Calculated properties

the gas-phase reaction HfCp(OEt)3 → HfCp(OEt)2 + OEt was studied in ωB97M-V//PBE0-D3(BJ) (remark: not checked against measurements), where its ΔH_diss(298 K) of the bond equals 465.0 kJ/mol, its Gibbs energy change on reaction at 298 K and 1 bar equals 407 kJ/mol, its Gibbs energy change on reaction at 500 K and 1 bar equals 365 kJ/mol and its Gibbs energy change on reaction at 700 K and 1 bar equals 323 kJ/mol.